DFT results

- antiperovskite Mg₃NBi, external pressure of 10 GPa: r2SCAN theoretical smallest direct gap 1.345 eV
- Ti3Pt (space group Pm-3n), at 3 GPa: SevenNet-0 (machine-learned potential) (remark: without LO-TO splitting) top optical phonon 220 cm-1
- tetragonal PdPt₃ (space group I4/mmm, No. 139), +3% (001) biaxial strain: AM05 density of states within about 0.2 eV of the Fermi level 1.708 states/eV per atom, mean Fermi velocity 2.995 10⁵ m/s, mean in-plane stress, positive in tension 4.819 GPa
- orthorhombic PtPbS₂Se₂ (space group Imm2, No. 44): PBEsol (remark: without LO-TO splitting) top optical phonon 314 cm-1
- monoclinic CdPb₃SSe₃ (space group Cm, No. 8): PET-MAD-S 1.6 (machine-learned potential) (remark: without LO-TO splitting) top optical phonon 194 cm-1
- monoclinic Ga₃BNAs₃ (space group Cm, No. 8): HSE06 density of states within about 0.2 eV of the Fermi level 0.027 states/eV per atom
- trigonal Pb₄SSeTe₂ (space group P3m1, No. 156), same cell size and shape as Hg₄SSeTe₂: PBEsol lowest optical phonon at the zone centre (negative if imaginary) -39.07 cm⁻¹
- rhombohedral SnIn₂S (space group R3̄m, No. 166): LDA density of states within about 0.2 eV of the Fermi level 0.430 states/eV per atom, mean Fermi velocity 8.902 10⁵ m/s
- chalcopyrite zinc silicon nitride: PET-OMAD-S (machine-learned potential) volume 10.2 Å³/atom
- trigonal AlIn₅N₆ (space group P31m, No. 157): r2SCAN theoretical smallest direct gap 0.609 eV
- monoclinic SnCaSr₂Te₄ (space group P2/m, No. 10): r2SCAN lowest optical phonon at the zone centre (negative if imaginary) 44.20 cm⁻¹, mean lattice thermal conductivity at 300 K 2.218 W/(m K), mean lattice thermal conductivity at 300 K with a single isotope of each element 2.241 W/(m K)
- orthorhombic Pt₂Mo (space group Immm, No. 71), -1% [100] uniaxial strain: HSE06 lowest optical phonon at the zone centre (negative if imaginary) 112.5 cm⁻¹
- tetragonal MnFeLaSi₂ (space group I4̄m2, No. 119): PBEsol+SOC net moment 0.48 μB/atom
- orthorhombic Ga₂PtHf (space group Cmcm, No. 63): SCAN density of states within about 0.4 eV of the Fermi level 0.339 states/eV per atom
- rhombohedral RuLaBa₂O₆ (space group R3̄, No. 148), +2% [0001] uniaxial strain, lateral dimensions fixed: HSE06 (remark: not the ground state; without LO-TO splitting) top optical phonon 745 cm-1
- chalcopyrite AGS (space group I4̄2d, No. 122), under biaxial strain of -4.5% in the (001) plane, other dimensions fixed: MACE-MPA-0 (machine-learned potential) energy relative to the unstrained cell 40.88 meV/atom, mean in-plane stress, positive in tension -7.320 GPa
- tetragonal Ga₂MgSiN₄ (space group I4̄2m, No. 121), +3% (001) biaxial strain: evGW@r2SCAN theoretical smallest direct gap 4.703 eV
- tetragonal Co₃Ni₂Pt (space group P4/mmm, No. 123): PBEsol (remark: without LO-TO splitting) top optical phonon 272 cm-1
- hexagonal Ga₄Sc₃Si₂ (space group P6̄2m, No. 189): r2SCAN energy of formation -0.56 eV/atom
- monoclinic Ru₂SrS₄O₂ (space group C2, No. 5), -2% (001) biaxial strain: MACE-MPA-0 (machine-learned potential) (remark: doubtful: it relaxed to a cell whose proportions differ from the given one's by over 8%) energy relative to the unstrained cell 0.866 meV/atom, mean in-plane stress, positive in tension -0.209 GPa
- rhombohedral ordered Rb₀.₈K₀.₂H (space group R3̄m, No. 166), same cell size and shape as Cs₄KH₅: HSE06 theoretical band gap 3.92 eV
- monoclinic Zn₂Pb₃STe₄ (space group Cm, No. 8): vdW-DF3-opt1 (remark: doubtful: it includes the strain energy of another functional's geometry) energy of formation -0.27 eV/atom
- tetragonal Ga₃CuP₂S₂ (space group P4̄m2, No. 115): SG4 (remark: doubtful) static permittivity 12.3
- orthorhombic SnHgPb₂S₄ (space group Pmm2, No. 25): PET-MAD-S 1.6 (machine-learned potential) volume 24.8 Å³/atom